Simulation summary

Q: What does r2SCAN+rVV10 give for a surface O atom (bonded to 3 Zn, and to Si of the adsorbate; 0.2 Å above the adsorbate-free surface's top heavy atom) beside the adsorbed product of the step SiMe3(NMe2) → SiMe3* + NMe2* on bare (10-10) facet of hexagonal wurtzite ZnO (coverage 0.75 per nm²) (remark: the product may have lower forms)?
A: The shortest O–Zn bond is 2.05 angstrom, the longest O–Zn bond is 2.17 angstrom and the O–Si bond length to the adsorbate is 1.69 angstrom.